Relaxed structures from a DFT study of these cases:
- N on O's site with added F near the interface of amorphous HfO2 on amorphous In2O3
- N on O's site near the interface of amorphous HfO2 on amorphous In2O3

They can include metastable forms and reference structures, such as a clean host or a free molecule. Learned potentials proposed many of the starting structures, and made any amorphous part.

A periodic cell (FHf40In52NO157, charge -2), relaxed in r2SCAN:
251
Lattice="11 0 0 0 11 0 0 0 26.2338" pbc="T T T"
O 10.913 9.515 0.044
O 9.529 7.168 0.237
Hf 7.735 8.208 0.2
O 5.89 9.529 0.203
Hf 5.493 5.592 0.289
O 0.004 4.619 0.416
In 9.856 0.269 0.594
O 1.094 0.85 0.573
O 3.851 6.596 0.603
O 7.755 0.902 0.72
In 1.784 5.782 0.678
O 2.729 3.738 0.989
O 2.848 9.695 1.132
In 5.753 0.402 1.353
In 0.782 2.943 1.413
O 3.794 1.318 1.572
In 4.436 8.403 1.566
O 6.503 7.324 1.692
O 8.7 9.38 1.656
O 9.93 2.007 1.857
In 7.962 2.905 2.019
In 10.717 8.414 1.978
O 5.56 4.701 2.06
O 1.477 7.321 2.177
In 2.153 0.166 2.461
O 6.115 2.081 2.594
In 4.193 3.141 2.658
O 1.033 4.799 2.874
O 8.251 4.777 2.969
O 5.635 10.112 3.073
O 0.232 10.222 3.162
O 1.389 1.972 3.274
In 7.498 9.133 3.31
In 6.498 5.967 3.45
O 4.29 7.517 3.497
In 10.152 5.34 3.596
O 9.879 7.439 3.685
In 10.297 1.386 3.877
In 2.382 6.495 3.853
O 8.266 2.005 4.037
O 3.496 4.574 4.162
O 2.751 10.53 4.441
In 6.357 0.962 4.494
O 4.324 2.072 4.546
In 1.577 3.626 4.646
O 7.1 7.598 4.568
O 10.429 3.416 4.669
O 7.948 10.438 4.849
In 4.315 9.043 4.985
In 0.917 9.683 5.217
O 6.448 5.004 5.384
O 2.307 8.053 5.388
In 8.341 3.547 5.519
O 1.262 5.59 5.574
In 8.936 7.49 5.647
O 10.674 0.475 5.689
O 9.272 5.467 5.693
In 4.818 3.722 5.772
In 3.224 0.904 6.023
O 5.157 10.811 5.968
O 6.691 2.39 6.148
O 1.79 2.525 6.395
O 10.375 8.825 6.456
In 9.001 10.501 6.624
O 4.721 7.975 6.779
In 10.797 4.873 7.047
In 2.656 6.66 7.042
In 6.05 6.282 7.139
O 4.208 5.178 7.201
O 9.654 3.023 7.348
O 7.65 7.798 7.278
O 1.878 10.787 7.346
O 4.211 2.323 7.354
In 0.338 1.498 7.534
In 5.971 1.244 7.716
O 7.432 10.717 7.987
O 1.612 4.908 8.139
In 5.897 9.154 8.203
O 10.111 6.275 8.447
O 10.173 10.952 8.385
In 2.976 3.468 8.543
O 7.331 4.932 8.537
O 1.651 7.52 8.584
In 0.287 9.043 8.596
O 4.653 10.823 8.766
In 8.276 6.936 9.15
O 5.968 7.235 9.143
O 1.581 1.972 9.317
In 8.722 3.376 9.293
In 2.663 0.121 9.427
O 6.36 2.266 9.505
O 9.522 8.704 9.735
In 0.76 5.855 9.817
O 10.59 4.003 9.902
In 8.656 10.635 9.987
In 6.012 4.353 10.126
O 4.003 4.074 10.2
O 1.464 9.714 10.257
O 6.555 9.688 10.342
O 8.863 1.645 10.466
In 5.65 0.577 10.652
O 3.681 0.831 11.164
In 0.513 2.684 11.196
O 7.831 4.116 11.233
O 7.908 7.086 11.214
O 3.588 7.261 11.17
In 5.693 7.763 11.187
F 10.895 0.561 11.538
O 0.442 7.091 11.474
O 1.638 4.704 11.554
O 5.736 5.684 11.787
In 9.618 8.122 11.873
In 2.052 8.512 11.852
In 3.63 5.307 11.972
O 8.717 10.058 12.109
In 8.166 2.399 12.349
O 6.544 0.98 12.459
O 10.233 3.547 12.8
In 7.675 5.618 12.791
In 3.479 1.929 12.861
O 1.428 1.922 12.974
In 0.199 5.456 13.031
O 5.877 8.52 13.145
O 4.433 3.671 13.168
O 0.035 8.957 13.347
O 9.449 6.624 13.446
In 7.058 10.167 13.434
In 10.21 10.834 13.416
N 3.138 9.096 13.502
O 9.188 1.547 13.993
O 7.17 3.488 14.073
O 3.974 6.065 14.188
O 1.356 4.216 14.422
Hf 0.188 2.636 14.53
O 3.787 0.989 14.645
O 6.735 5.989 14.633
Hf 4.45 8.094 14.667
In 2.219 10.473 14.685
Hf 5.351 4.354 14.836
O 0.805 6.621 14.765
O 8.72 9.354 14.777
O 0.442 0.531 15.075
O 6.862 0.41 15.212
Hf 10.477 8.075 15.188
Hf 7.936 2.29 15.598
O 9.666 3.651 15.628
Hf 2.392 5.589 15.561
O 6.157 8.506 15.812
O 1.161 8.969 15.796
O 3.546 3.905 15.949
O 3.785 9.836 16.21
Hf 4.896 0.618 16.267
O 5.901 2.706 16.259
O 9.22 6.599 16.302
O 3.333 7.259 16.347
Hf 7.117 6.911 16.439
O 9.111 0.917 16.605
O 0.927 2.424 16.574
Hf 8.075 10.152 16.567
O 5.648 5.451 16.749
O 10.061 9.529 16.996
Hf 9.404 4.783 17.25
Hf 0.067 0.777 17.383
O 1.718 5.113 17.412
Hf 2.324 8.655 17.37
O 8.028 3.308 17.47
O 6.256 10.766 17.549
Hf 2.553 3.17 17.647
O 3.655 1.244 17.69
O 7.83 8.426 17.791
Hf 6.227 4.063 17.998
O 1.489 10.474 17.991
O 0.675 7.557 18.151
O 7.64 5.676 18.252
O 4.385 3.519 18.565
O 10.595 4.501 18.792
Hf 9.968 8.669 18.845
O 8.468 10.435 18.863
O 10.083 1.593 19.038
O 1.489 1.741 18.981
Hf 6.572 9.707 19.172
O 3.17 9.082 19.261
Hf 2.909 0.214 19.404
Hf 1.207 5.889 19.364
O 5.828 7.87 19.405
O 3.16 6.285 19.626
O 2.119 3.949 19.66
O 9.086 7.216 19.908
O 4.961 10.771 19.938
Hf 0.236 2.985 20.124
O 6.137 4.516 20.099
Hf 7.16 6.441 20.2
O 10.502 9.942 20.296
Hf 8.949 0.649 20.436
Hf 4.075 3.732 20.525
Hf 4.029 7.7 20.545
O 7.206 1.838 20.599
O 0.525 7.477 20.678
O 3.661 1.764 20.81
O 7.18 10.286 21.091
O 0.286 4.975 21.201
O 1.934 10.796 21.247
O 9.585 2.543 21.335
O 8.424 5.187 21.314
Hf 5.623 0.825 21.545
O 5.504 6.685 21.559
Hf 7.449 3.53 21.825
Hf 9.904 6.582 21.843
Hf 0.866 9.142 21.765
O 1.089 2.526 22.01
O 3.203 4.776 22.007
O 7.823 7.66 21.978
O 2.8 8.077 22.096
O 5.378 2.901 22.159
O 9.336 0.174 22.383
O 10.033 8.572 22.665
O 4.269 10.966 22.739
Hf 2.479 1.106 22.838
Hf 8.066 9.604 22.89
Hf 1.317 4.499 23.034
O 6.488 4.8 23.235
Hf 10.248 1.843 23.274
O 0.616 6.493 23.267
Hf 6.569 6.815 23.39
O 6.802 0.344 23.525
O 8.217 2.785 23.487
Hf 4.458 4.436 23.621
O 6.201 8.846 23.657
O 0.819 0.641 23.819
O 3.011 2.859 23.832
O 9.142 6.341 23.882
O 1.18 9.067 23.854
O 10.744 3.716 24.014
O 4.632 6.453 24.073
Hf 2.665 7.337 24.057
O 2.521 5.27 24.507
Hf 5.064 10.331 24.537
Hf 10.496 7.909 24.703
O 8.626 9.086 24.816
O 3.152 0.455 24.877
O 3.562 8.95 24.907
O 9.389 1.16 25.006
Hf 7.462 1.809 25.092
In 9.409 4.839 25.353
O 4.975 3.94 25.528
O 6.913 6.598 25.465
O 5.502 1.19 25.56
O 1.31 7.413 25.643
Hf 1.833 10.096 25.597
In 3.554 2.278 25.875
O 7.891 3.609 26.162

A periodic cell (FHf40In52NO157, charge -2), relaxed in r2SCAN:
251
Lattice="11 0 0 0 11 0 0 0 26.2338" pbc="T T T"
O 10.912 9.514 0.037
Hf 7.724 8.195 0.205
O 5.9 9.523 0.195
Hf 5.476 5.592 0.294
O 9.533 7.171 0.257
O 0.003 4.618 0.415
In 9.858 0.265 0.621
O 1.092 0.863 0.572
O 3.84 6.599 0.619
O 7.755 0.891 0.738
In 1.777 5.784 0.729
O 2.73 3.74 0.997
O 2.847 9.715 1.133
In 5.749 0.398 1.361
In 0.78 2.948 1.409
O 3.799 1.33 1.584
In 4.425 8.411 1.592
O 6.477 7.315 1.684
O 8.69 9.37 1.659
O 9.918 2.023 1.864
In 7.948 2.934 2.034
In 10.713 8.404 1.958
O 5.576 4.69 2.064
O 1.5 7.359 2.192
In 2.154 0.192 2.464
O 6.119 2.064 2.617
In 4.195 3.148 2.676
O 1.038 4.832 2.875
O 8.261 4.818 2.965
O 5.567 10.062 3.041
O 0.22 10.245 3.111
O 1.388 2.005 3.276
In 7.471 9.181 3.307
In 6.494 5.995 3.453
O 4.291 7.517 3.53
In 10.16 5.37 3.613
O 9.961 7.473 3.729
In 10.291 1.452 3.886
In 2.377 6.518 3.881
O 8.265 2.087 4.068
O 3.495 4.599 4.16
O 2.717 10.597 4.482
In 6.353 1.037 4.55
O 4.334 2.119 4.591
O 7.151 7.627 4.55
O 10.447 3.458 4.692
In 1.586 3.656 4.664
O 7.942 10.52 4.8
In 4.299 9.099 4.969
In 0.872 9.683 5.118
O 6.451 5.076 5.399
O 2.29 8.103 5.388
In 8.343 3.617 5.545
O 1.277 5.623 5.6
O 10.708 0.513 5.673
O 9.284 5.507 5.711
In 8.964 7.529 5.666
In 4.809 3.812 5.789
O 5.155 10.838 5.973
In 3.261 0.935 6.108
O 6.698 2.472 6.178
O 1.827 2.575 6.43
O 10.38 8.91 6.439
In 8.995 10.566 6.583
O 4.709 8.087 6.793
In 10.796 4.952 7.099
In 2.672 6.773 7.074
O 4.218 5.3 7.191
In 6.05 6.401 7.153
O 7.654 7.901 7.262
O 4.249 2.444 7.393
O 9.665 3.083 7.379
In 0.349 1.547 7.525
O 1.905 10.877 7.499
In 6.032 1.429 7.828
O 7.438 10.842 7.918
O 1.643 5.028 8.167
In 5.883 9.323 8.191
O 10.19 6.521 8.348
O 10.134 0.047 8.363
In 2.942 3.52 8.572
O 7.359 5.079 8.554
O 1.746 7.715 8.648
In 0.302 9.173 8.583
O 4.685 0.062 8.785
In 8.315 7.067 9.135
O 5.968 7.414 9.144
O 1.49 2.079 9.338
In 8.697 3.395 9.315
In 2.652 0.199 9.559
O 6.713 2.348 9.57
O 9.554 8.811 9.725
In 0.796 6.022 9.792
O 10.476 4.291 9.856
In 8.646 10.758 9.96
O 4.089 4.1 10.148
In 6.074 4.441 10.132
O 6.72 9.856 10.3
O 1.251 9.942 10.424
O 9.357 1.718 10.651
In 5.494 0.499 10.797
F 4.105 9.594 10.815
In 0.327 2.841 11.073
O 3.484 7.069 11.114
In 5.54 7.84 11.147
O 3.601 1.232 11.168
O 7.953 7.201 11.199
O 7.857 4.168 11.292
O 1.62 4.619 11.513
O 0.502 7.13 11.505
In 2.191 8.563 11.726
O 5.744 5.753 11.779
In 9.7 8.207 11.837
In 3.643 5.206 11.962
O 8.942 10.207 12.081
O 6.691 0.932 12.396
In 8.184 2.449 12.391
O 0.959 1.554 12.731
In 7.683 5.772 12.745
O 10.209 3.627 12.853
In 3.07 2.05 12.976
In 0.226 5.467 12.986
O 5.911 8.536 13.108
O 4.395 3.579 13.161
In 10.481 10.982 13.265
O 9.493 6.712 13.432
O 0.051 9.016 13.394
In 7.204 10.13 13.379
N 3.116 8.945 13.531
O 9.225 1.516 13.997
O 7.135 3.384 14.112
O 3.992 5.973 14.181
O 1.521 3.968 14.263
O 3.647 0.967 14.624
Hf 0.099 2.634 14.591
O 6.746 5.936 14.606
Hf 4.48 7.993 14.638
In 2.209 10.32 14.721
Hf 5.359 4.276 14.816
O 0.753 6.432 14.794
O 8.638 9.199 14.789
O 0.504 0.529 15.124
Hf 10.429 8.017 15.143
O 6.857 0.349 15.182
Hf 2.403 5.5 15.543
Hf 7.906 2.205 15.616
O 9.645 3.627 15.635
O 6.121 8.424 15.835
O 1.144 8.829 15.807
O 3.555 3.831 15.955
Hf 4.858 0.564 16.221
O 3.773 9.773 16.21
O 5.882 2.618 16.277
O 9.213 6.534 16.305
O 3.322 7.17 16.323
Hf 7.118 6.851 16.428
Hf 8.056 10.082 16.544
O 9.114 0.847 16.595
O 0.862 2.441 16.616
O 5.665 5.37 16.718
O 10.039 9.449 16.961
Hf 9.382 4.74 17.282
Hf 0.072 0.729 17.378
O 1.726 5.061 17.401
Hf 2.319 8.562 17.379
O 8.019 3.243 17.475
O 6.226 10.715 17.516
O 3.642 1.185 17.665
Hf 2.546 3.115 17.656
O 7.814 8.371 17.79
Hf 6.217 3.998 17.998
O 1.49 10.406 17.963
O 0.667 7.502 18.18
O 7.629 5.62 18.253
O 4.379 3.461 18.571
O 10.59 4.461 18.804
Hf 9.944 8.62 18.824
O 8.454 10.389 18.848
O 10.08 1.545 19.037
O 1.489 1.678 18.978
Hf 6.554 9.671 19.153
O 3.167 9.027 19.264
Hf 2.904 0.154 19.395
Hf 1.2 5.84 19.379
O 5.822 7.832 19.42
O 3.155 6.242 19.619
O 2.113 3.896 19.659
O 9.088 7.162 19.903
O 4.954 10.738 19.925
Hf 0.234 2.932 20.128
O 6.13 4.472 20.096
Hf 7.155 6.399 20.206
O 10.493 9.884 20.279
Hf 8.941 0.602 20.429
Hf 4.075 3.683 20.533
O 7.204 1.798 20.597
Hf 4.025 7.647 20.559
O 0.535 7.416 20.707
O 3.655 1.716 20.811
O 7.172 10.245 21.081
O 0.283 4.924 21.209
O 1.929 10.751 21.243
O 9.582 2.496 21.335
O 8.419 5.143 21.319
Hf 5.619 0.783 21.541
O 5.502 6.636 21.569
Hf 7.445 3.486 21.831
Hf 0.86 9.097 21.764
Hf 9.902 6.54 21.851
O 1.086 2.478 22.011
O 3.201 4.738 22.001
O 7.822 7.618 21.975
O 2.8 8.033 22.108
O 5.375 2.859 22.158
O 9.337 0.13 22.376
O 10.029 8.532 22.665
O 4.267 10.926 22.738
Hf 2.484 1.071 22.835
Hf 8.058 9.566 22.885
Hf 1.318 4.461 23.041
O 6.486 4.761 23.24
Hf 10.248 1.796 23.277
O 0.598 6.446 23.286
Hf 6.579 6.778 23.402
O 6.801 0.309 23.524
O 8.222 2.749 23.491
Hf 4.454 4.414 23.627
O 6.194 8.81 23.653
O 0.826 0.598 23.826
O 3.003 2.833 23.83
O 9.125 6.307 23.89
O 1.175 9.028 23.858
O 10.748 3.667 24.02
O 4.641 6.427 24.096
Hf 2.662 7.311 24.076
O 2.53 5.244 24.496
Hf 5.067 10.304 24.544
Hf 10.492 7.882 24.71
O 8.617 9.049 24.809
O 3.161 0.442 24.877
O 3.555 8.934 24.916
O 9.388 1.116 25.01
Hf 7.465 1.777 25.102
In 9.412 4.797 25.344
O 4.969 3.926 25.536
O 6.918 6.571 25.476
O 5.503 1.172 25.564
Hf 1.828 10.092 25.59
O 1.301 7.381 25.655
In 3.55 2.27 25.881
O 7.898 3.578 26.163

A periodic cell (FHf40In52NO157, charge +3, net moment 1 μB), relaxed in r2SCAN:
251
Lattice="11 0 0 0 11 0 0 0 26.2338" pbc="T T T"
O 10.834 9.453 0.006
Hf 5.218 5.468 0.114
O 10.901 4.451 0.227
O 9.437 7.175 0.291
Hf 7.691 8.198 0.269
O 5.721 9.507 0.282
O 1.003 0.812 0.534
In 9.707 0.189 0.577
O 3.625 6.534 0.571
O 7.613 0.899 0.705
In 1.549 5.662 0.814
O 2.658 3.676 0.94
O 2.642 9.662 1.142
In 0.64 2.817 1.337
In 5.662 0.403 1.39
In 4.236 8.357 1.387
O 3.713 1.282 1.589
O 8.668 9.506 1.621
O 9.833 1.866 1.897
In 7.92 2.806 1.947
O 5.454 4.847 1.975
O 6.621 7.607 1.961
In 10.63 8.434 1.96
O 1.242 7.164 2.324
In 2.107 0.154 2.502
O 6.008 2.209 2.551
In 4.11 3.211 2.578
O 0.78 4.534 2.663
O 8.201 4.609 3.099
O 0.274 10.134 3.219
O 1.234 1.881 3.309
In 6.557 6.031 3.341
In 7.474 9.122 3.332
O 5.746 10.34 3.313
O 4.144 7.746 3.407
O 9.515 7.428 3.481
In 10.155 5.429 3.591
In 2.406 6.597 3.945
In 10.205 1.263 3.952
O 8.166 1.739 4.037
O 3.33 4.633 4.084
In 6.167 1.13 4.481
O 4.193 2.156 4.54
In 1.439 3.602 4.52
O 2.75 10.613 4.596
O 10.253 3.382 4.802
O 6.824 7.65 4.801
O 8.693 9.867 4.827
In 4.383 9.19 4.93
O 0.837 5.651 5.112
In 8.152 3.686 5.163
O 6.317 5.087 5.214
In 0.926 9.662 5.204
In 8.99 7.776 5.528
O 2.4 8.068 5.527
In 4.686 3.882 5.688
O 9.037 5.671 5.66
O 10.798 0.493 5.829
O 6.573 2.595 5.981
In 3.282 1.035 6.145
O 5.227 10.88 6.079
O 1.853 2.733 6.411
In 6.112 6.652 6.669
O 10.686 8.779 6.672
In 10.697 4.989 6.778
In 9.105 10.482 6.761
O 4.8 8.312 6.942
O 4.223 5.488 7.013
O 7.912 8.571 7.25
In 2.916 7.081 7.297
O 4.252 2.576 7.415
In 0.385 1.628 7.563
O 10.051 3.216 7.676
O 2.069 10.979 7.685
In 6.207 1.94 7.929
O 1.504 5.414 7.927
In 6.055 9.806 7.893
O 7.633 0.404 7.952
In 2.831 3.83 8.321
O 9.636 5.907 8.45
O 7.089 3.647 8.621
O 10.244 10.97 8.557
In 0.644 9.437 8.662
O 6.511 6.639 8.759
O 5.046 0.425 8.991
In 8.439 7.549 9.022
O 2.039 7.911 8.965
O 1.635 2.251 9.265
In 9.048 3.987 9.386
In 2.917 0.552 9.604
In 0.577 6.308 9.617
In 5.967 4.871 9.831
O 7.159 9.464 9.767
O 3.945 4.556 9.889
O 10.359 8.112 9.885
In 8.685 0.124 10.024
O 9.491 2.079 10.399
O 4.423 9.208 10.465
O 10.726 4.688 10.586
O 1.51 10.171 10.573
In 6.007 7.982 10.935
In 0.459 2.688 10.992
In 5.509 0.041 11.069
O 7.67 4.28 11.169
O 7.944 7.255 11.188
In 2.653 8.478 11.203
O 3.829 1.157 11.39
O 1.745 6.607 11.435
O 5.501 6.05 11.547
O 7.327 0.882 11.576
O 9.582 10.179 11.831
O 2.005 3.863 11.855
In 3.522 5.287 11.899
In 9.727 8.03 11.921
In 8.341 2.61 12.268
O 1.114 1.385 12.585
O 6.411 9.629 12.562
In 7.592 5.717 12.675
In 0.747 10.323 12.704
O 10.269 3.292 12.795
In 0.334 5.101 12.786
In 3.056 2.296 12.992
O 9.605 6.252 13.072
O 4.465 3.836 13.203
O 5.04 8.074 13.15
O 2.616 9.267 13.199
O 0.012 8.475 13.448
In 8.162 10.59 13.396
N 5.536 9.225 13.563
O 9.11 1.369 13.926
O 3.064 6.259 13.872
O 7.166 3.183 14.024
O 1.386 3.702 14.324
Hf 0.056 2.115 14.374
O 6.7 5.741 14.508
O 3.681 1.09 14.64
O 0.376 0.061 14.685
Hf 3.495 8.11 14.69
O 8.648 9.051 14.844
Hf 5.497 4.055 14.866
O 6.974 0.299 15.137
O 0.286 6.028 15.279
Hf 10.523 7.975 15.317
Hf 2.217 5.217 15.444
O 9.869 3.344 15.497
Hf 8.047 2.254 15.635
F 5.404 7.731 15.645
In 2.167 10.857 15.646
O 1.478 8.619 15.691
O 3.501 3.741 15.959
Hf 5.037 0.555 16.107
O 3.861 9.708 16.084
O 5.988 2.505 16.301
O 9.04 6.54 16.331
O 1.038 1.767 16.43
Hf 6.984 6.68 16.434
O 3.103 6.869 16.406
O 9.174 0.835 16.621
O 5.572 5.162 16.617
Hf 8.095 10.075 16.551
Hf 10.086 4.834 16.766
O 10.084 9.355 17.042
O 8.124 3.729 17.14
O 1.272 4.613 17.215
O 7.228 8.434 17.413
O 3.569 1.022 17.53
O 6.295 10.831 17.508
Hf 10.94 0.528 17.629
Hf 2.555 2.912 17.594
Hf 2.25 8.169 17.635
O 1.536 10.202 17.831
Hf 6.304 4.003 18.029
O 0.473 7.259 18.034
O 7.102 5.867 18.346
O 4.379 3.336 18.497
O 10.393 4.416 18.775
O 8.451 10.143 18.836
O 1.355 1.527 18.974
Hf 10 8.523 19.003
O 9.908 1.506 19.052
Hf 6.449 9.611 19.094
O 2.861 6.448 19.225
O 3.107 8.983 19.347
Hf 2.88 0.048 19.395
Hf 1.001 5.656 19.366
O 2.06 3.821 19.536
O 5.636 7.872 19.58
O 4.91 10.749 19.831
O 8.791 7.297 19.895
Hf 0.085 2.873 20.087
O 6.047 4.364 20.145
Hf 6.943 6.369 20.298
O 10.542 9.942 20.259
Hf 8.79 0.516 20.444
O 7.108 1.738 20.545
Hf 4.033 3.517 20.459
O 0.295 7.427 20.557
Hf 3.854 7.473 20.584
O 3.547 1.6 20.785
O 7.092 10.178 21.033
O 0.205 4.874 21.138
O 1.894 10.629 21.235
O 9.461 2.43 21.316
O 8.344 5.109 21.275
Hf 5.548 0.699 21.535
O 5.314 6.548 21.654
Hf 7.376 3.436 21.789
O 3.146 4.721 21.801
Hf 0.794 9.031 21.811
O 0.985 2.4 21.919
Hf 9.729 6.524 21.87
O 5.29 2.768 22.13
O 7.683 7.55 22.056
O 2.614 7.883 22.11
O 9.206 0.062 22.352
O 9.912 8.5 22.65
O 4.173 10.829 22.701
Hf 2.393 1.01 22.776
Hf 1.224 4.384 22.946
Hf 7.928 9.505 22.907
Hf 10.14 1.712 23.246
O 6.414 4.718 23.206
O 0.402 6.375 23.226
O 6.683 0.254 23.473
O 8.127 2.714 23.473
Hf 4.35 4.364 23.484
Hf 6.519 6.71 23.527
O 2.889 2.801 23.705
O 6.088 8.749 23.713
O 0.723 0.501 23.756
O 10.647 3.601 23.884
O 8.921 6.268 23.918
O 1.081 8.929 23.892
O 4.585 6.321 24.219
Hf 2.546 7.243 24.151
O 2.464 5.184 24.32
Hf 4.949 10.261 24.531
Hf 10.375 7.816 24.732
O 3.054 0.415 24.811
O 8.521 9.024 24.82
O 9.265 1.069 24.981
O 3.445 8.882 24.976
Hf 7.326 1.742 25.06
In 9.297 4.64 25.213
O 4.864 3.778 25.387
O 5.39 1.09 25.537
O 6.748 6.574 25.645
Hf 1.698 10.11 25.57
O 1.145 7.193 25.653
In 3.441 2.206 25.825
O 7.779 3.523 26.124

A periodic cell (FHf40In52NO157, charge +2, net moment 2 μB), relaxed in r2SCAN:
251
Lattice="11 0 0 0 11 0 0 0 26.2338" pbc="T T T"
O 10.879 9.427 0.001
Hf 5.265 5.423 0.131
O 10.98 4.433 0.203
O 9.505 7.155 0.333
Hf 7.75 8.159 0.266
O 5.794 9.468 0.277
O 1.072 0.772 0.547
In 9.776 0.173 0.607
O 7.673 0.857 0.719
O 3.701 6.492 0.667
In 1.615 5.638 0.809
O 2.715 3.634 0.982
O 2.684 9.579 1.179
In 0.693 2.803 1.338
In 5.725 0.364 1.419
In 4.341 8.339 1.433
O 3.763 1.223 1.597
O 8.703 9.48 1.637
O 9.877 1.878 1.877
In 7.95 2.859 1.946
O 5.565 4.781 1.978
O 6.659 7.618 1.975
In 10.661 8.444 1.957
O 1.178 7.09 2.369
In 2.123 0.136 2.481
O 6.074 2.14 2.562
In 4.191 3.144 2.598
O 0.788 4.518 2.675
O 8.31 4.724 3.059
O 0.261 10.149 3.203
O 1.269 1.875 3.317
In 6.612 6.036 3.324
O 5.721 10.281 3.318
In 7.542 9.126 3.383
O 4.216 7.716 3.461
In 10.238 5.54 3.602
O 9.572 7.608 3.642
In 2.466 6.597 3.927
In 10.22 1.371 3.969
O 8.228 2.003 3.965
O 3.381 4.622 4.067
O 4.287 2.128 4.542
In 1.494 3.611 4.507
In 6.387 1.022 4.563
O 2.741 10.641 4.591
O 6.942 7.637 4.823
O 8.143 10.482 4.845
O 10.341 3.423 4.902
In 4.38 9.245 4.939
O 0.921 5.682 5.145
In 8.181 3.759 5.165
O 6.338 5.098 5.187
In 0.919 9.702 5.179
O 2.382 8.104 5.48
O 9.117 5.646 5.647
In 4.739 3.864 5.667
In 9.016 7.7 5.687
O 10.749 0.506 5.816
O 6.656 2.591 6.028
In 3.299 1.068 6.133
O 5.18 10.895 6.157
O 1.847 2.734 6.41
In 6.066 6.694 6.61
O 10.635 8.854 6.612
In 8.996 10.568 6.743
In 10.764 4.923 6.77
O 4.224 5.491 7.005
O 4.76 8.337 6.952
In 2.87 7.049 7.204
O 7.943 8.687 7.21
O 4.255 2.627 7.369
In 0.372 1.661 7.563
O 2.035 0.026 7.704
O 10.039 3.251 7.757
O 7.562 0.495 8.008
In 6.189 2.077 8.017
O 1.525 5.386 7.989
In 5.893 9.911 8.045
In 2.873 3.819 8.375
O 9.651 6.008 8.382
O 10.177 0.067 8.55
O 6.631 6.603 8.585
In 0.57 9.527 8.635
O 7.034 3.767 8.759
O 1.948 7.942 8.816
In 8.361 7.67 9.028
O 5.029 0.65 9.12
O 1.583 2.31 9.3
In 8.973 4.141 9.376
In 2.881 0.561 9.649
In 0.5 6.372 9.586
O 7.185 9.463 9.722
O 10.302 8.192 9.832
In 5.891 5.138 9.858
In 8.554 0.328 9.975
O 4.048 4.262 10.007
O 4.381 9.516 10.324
O 9.419 2.289 10.46
O 1.504 10.103 10.558
O 10.559 4.881 10.677
In 2.825 8.289 10.787
O 4.703 6.738 10.913
In 0.39 2.909 10.987
O 7.85 7.361 11.249
In 5.993 8.392 11.234
In 5.343 0.37 11.316
O 7.446 4.582 11.343
O 1.723 6.653 11.391
O 7.245 1.143 11.487
O 3.55 1.259 11.491
O 9.437 10.338 11.734
In 9.68 8.227 11.84
In 3.555 5.262 11.9
O 1.897 4.047 11.975
In 8.249 2.816 12.314
O 0.924 1.6 12.528
In 0.515 10.597 12.462
O 6.124 9.941 12.632
In 0.311 5.31 12.831
In 7.691 5.971 12.873
O 10.151 3.567 12.966
O 4.552 3.702 13.048
In 2.901 2.402 13.138
F 5.818 7.414 13.241
O 0.186 8.684 13.18
N 3.297 8.769 13.159
O 2.805 9.905 13.174
O 9.625 6.638 13.257
In 7.944 10.674 13.3
O 9.029 1.42 13.868
O 7.041 3.139 14.076
O 3.9 5.887 14.213
Hf 10.955 2.261 14.47
O 1.472 3.61 14.472
O 0.4 0.216 14.557
O 3.634 1.083 14.681
O 6.905 5.628 14.707
O 0.784 6.241 14.676
O 8.763 9.107 14.693
Hf 5.378 4.136 14.827
Hf 4.48 7.833 14.909
Hf 10.576 7.925 14.979
O 6.93 0.27 15.158
In 2.153 10.693 15.419
Hf 2.343 5.241 15.51
Hf 7.925 2.117 15.612
O 1.313 8.674 15.641
O 9.697 3.365 15.692
O 6.173 8.138 15.801
O 3.945 9.632 15.829
O 3.59 3.665 15.945
Hf 4.997 0.522 16.114
O 5.9 2.48 16.288
O 9.278 6.357 16.257
O 3.32 6.993 16.406
O 9.162 0.708 16.529
O 0.946 1.829 16.501
Hf 7.225 6.631 16.511
Hf 8.123 9.941 16.465
O 5.662 5.245 16.744
O 10.15 9.392 16.989
Hf 9.428 4.56 17.264
O 1.634 4.784 17.344
Hf 2.172 8.261 17.437
O 6.239 10.485 17.415
O 8.005 3.128 17.484
Hf 10.933 0.457 17.585
O 3.67 0.959 17.585
Hf 2.529 2.855 17.59
O 7.886 8.236 17.726
O 1.666 10.265 17.669
Hf 6.205 3.872 18.022
O 0.586 7.265 18.127
O 7.653 5.485 18.288
O 4.352 3.251 18.517
O 10.569 4.269 18.818
Hf 9.883 8.439 18.817
O 8.457 10.253 18.822
O 1.427 1.411 18.997
O 9.985 1.449 19.058
Hf 6.553 9.506 19.099
O 3.084 8.846 19.224
Hf 1.174 5.608 19.396
O 5.806 7.672 19.393
Hf 2.928 10.956 19.361
O 2.091 3.669 19.596
O 3.108 6.102 19.556
O 4.947 10.535 19.877
O 8.989 7.077 19.953
O 6.06 4.343 20.096
O 10.588 9.752 20.13
Hf 0.208 2.745 20.15
Hf 7.093 6.257 20.275
Hf 8.841 0.48 20.44
Hf 4.045 3.474 20.483
O 7.144 1.66 20.569
Hf 3.994 7.472 20.556
O 0.478 7.23 20.665
O 3.656 1.505 20.759
O 7.151 10.089 21.045
O 0.288 4.743 21.185
O 1.945 10.545 21.223
O 9.533 2.332 21.344
O 8.401 4.983 21.314
Hf 5.582 0.603 21.527
O 5.447 6.532 21.624
Hf 0.849 8.911 21.736
Hf 7.41 3.338 21.829
O 3.17 4.56 21.919
Hf 9.851 6.393 21.864
O 1.063 2.274 21.98
O 7.766 7.453 22.025
O 5.334 2.698 22.143
O 2.749 7.826 22.105
O 9.313 10.941 22.328
O 9.998 8.383 22.634
O 4.232 10.742 22.717
Hf 2.447 0.89 22.812
Hf 8.011 9.411 22.886
Hf 1.292 4.288 23.015
O 6.456 4.634 23.225
Hf 10.206 1.595 23.265
O 0.484 6.258 23.302
O 6.751 0.171 23.478
O 8.185 2.629 23.488
Hf 4.408 4.246 23.545
Hf 6.584 6.635 23.51
O 6.167 8.665 23.71
O 0.792 0.405 23.816
O 2.938 2.681 23.785
O 10.703 3.474 23.918
O 8.985 6.192 23.933
O 1.15 8.841 23.855
Hf 2.618 7.166 24.117
O 4.645 6.235 24.211
O 2.524 5.103 24.406
Hf 5.021 10.181 24.545
Hf 10.447 7.743 24.728
O 3.125 0.297 24.845
O 8.595 8.938 24.803
O 9.307 0.96 24.979
O 3.52 8.782 24.981
Hf 7.375 1.653 25.076
In 9.36 4.553 25.197
O 5.442 1.022 25.541
O 4.914 3.704 25.451
Hf 1.765 9.985 25.569
O 6.796 6.532 25.66
O 1.241 7.207 25.679
In 3.466 2.116 25.863
O 7.836 3.465 26.111
